Computed values

| Formula | Space group | System | Functional | Remark | Result |
|---|---|---|---|---|---|
| Cd1 Hg1 S4 Zn2 | No. 156 | - | PET-OMat-S (machine-learned potential) | - | lowest zone-center optical phonon frequency (negative if imaginary) 28.08 cm⁻¹ |
| Al1 Ga1 In4 N6 | No. 156 | neutral Va_N (site 4 of 6), supercell size: 36 atoms | DFT-LDA | - | calculated largest energy gap near the Fermi level 0.498 eV; calculated energy separation between the highest filled and lowest empty states 0.000 eV |
| Mn1 Ni1 S2 | No. 166 | - | DFT-LDA | - | total magnetic moment per atom 0.75 μB/atom |
| Al3 B1 N4 | No. 36 | neutral Al_i, supercell size: 32 atoms | r2SCAN+D3(BJ) | - | net spin magnetization integrated over the cell 1 Bohr magnetons; largest on-site spin moment 0.158 Bohr magnetons |
| C40 TaSi2(0001) surface | No. 180 | film thickness 6.6 Å | vdW-DF-cx | doubtful: it includes the strain energy of another functional's geometry | specific surface energy 2.74 J m⁻² |
| antifluorite Mg2Ge | No. 225 | Al_Ge, site fraction 1/8 | HSEsol | doubtful | net spin magnetization integrated over the cell 0.250 Bohr magnetons; largest on-site spin moment 0.023 Bohr magnetons |
| Ag1 Br1 Ga1 N1(11-20) surface | No. 160 | film thickness 8.3 Å | HSE | - | ionization potential 6.94 eV |
| As1 In3 N1 Sb1 | No. 156 | - | GGA-PBEsol | - | calculated band gap 0.00 eV |